Computed values

Compound & Space group & Case & Method & Result \\
\hline
IrTe2Tl & P-3m1 & using the KIrTe2 cell parameters & SG4 & density of states within about 0.2 eV of the Fermi level 0.280 states/eV per atom; mean Fermi velocity 4.483 10⁵ m/s \\
W6IrAl & Pm-3 & - & DFT (LDA) & density of states within about 0.2 eV of the Fermi level 0.844 states/eV per atom \\
CdPtW & P4/nmm & - & HISS & density of states within about 0.2 eV of the Fermi level 0.325 states/eV per atom \\
D022 Al3V & I4/mmm & uniaxial strain ε = +1.6% along [100] & TM & density of states within about 0.2 eV of the Fermi level 0.237 states/eV per atom; mean Fermi velocity 2.002 10⁵ m/s; energy relative to the unstrained cell 2.341 meV/atom; uniaxial stress, positive in tension 3.076 GPa \\
AuCu2In2 & P3m1 & - & SCAN & density of states within about 0.2 eV of the Fermi level 0.246 states/eV per atom \\
Ta2CrIr & P4/mmm & at 8 GPa & DFT-r2SCAN & density of states within about 0.2 eV of the Fermi level 0.623 states/eV per atom; mean Fermi velocity 4.049 10⁵ m/s \\
ordered Sn0.25Si0.25Ge0.5 & P3m1 & - & LDA (VWN) & density of states within about 0.2 eV of the Fermi level 0.100 states/eV per atom \\
CoW & Pmma & - & MS-PBEl & density of states within about 0.2 eV of the Fermi level 0.811 states/eV per atom; mean Fermi velocity 3.999 10⁵ m/s \\